Computed values

| Formula | Space group | System | Theory | Remark | Result |
|---|---|---|---|---|---|
| gas-phase dissociative ionization e⁻ + SiH2(PMe3) → SiH(PMe3) + H⁺ + 2 e⁻ | - | - | CCSD(T)//ωB97X-D3(BJ) | not checked against measurements | thermodynamic threshold (T = 0 K) 16.82 eV |
| amorphous In-Ga-Zn-O (In:Ga:Zn = 1:3:6) | - | Ga atom (neighbours O at 1.85, 1.88, 1.92, 1.98 and 2.04 Å; nearest metal Zn at 2.78 Å; 4.06 Å from the defect) at an O vacancy (charge +1; the missing O was bonded to 2 Ga and 1 Zn; nearest metals Ga at 1.7 Å, Ga at 1.8 Å, Zn at 2.6 Å, Zn at 3.2 Å and Ga at 3.3 Å) | LAK on r²SCAN geometries | a learned potential made the glass; this form is never the stable one in HSE06 | s-projected atomic spin population (PAW sphere) -0.001 electrons; p-electron spin moment of the atom within its PAW sphere -0.002 electrons; d-projected spin population within the atomic PAW sphere 0.000 electrons |
| MoCl$_5$(g) + 13/2 SiH$_2$Cl$_2$(g) → MoSi$_2$(s) + 9/2 SiCl$_4$(g) + 13/2 H$_2$(g) | - | - | optB88-vdW//rev-vdW-DF2 | this method missed its lab check, putting depositions too far uphill | reaction energy from total electronic energies -4.32 eV; Gibbs reaction energy at 200 °C, all gases at 1 bar each -5.49 eV; Gibbs reaction energy at 300 °C, all gases at 1 bar each -5.68 eV; Gibbs reaction energy at 400 °C, all gases at 1 bar each -5.88 eV |
| PtAl | P2$_1$3 | off-center O on the Pt site | PBEsol + defect scattering theory | not checked against measurements; only the initial slope, as a whole at.% may add far less | residual resistivity per atomic percent in the dilute limit 187 μΩ cm per at.% |